Simulation summary

According to r²SCAN+rVV10, the ligand transfer F* + AlCl(CH3)2 → Cl* + AlF(CH3)2, which hands Cl to a top La atom (originally bonded to 9 F) on LaF3 (0001) (periodic surface cell, 1.33 nm² in area) (remark: the saddle may be that of another motion) has a r(Cl-La) at the TS, bond formed of 2.96 Å, a r(Al-F) at the TS, bond formed of 1.69 Å, an interatomic Al-Cl distance in the activated complex (bond cleaved by the reaction) of 3.63 Å, a F-La distance at the transition state, a bond that the reaction breaks, shorter of two of 2.48 Å, a F-La distance at the transition state, a bond that the reaction breaks, longer of two of 5.51 Å and a lower bound on the magnitude of the transition-state imaginary frequency of 52 1/cm.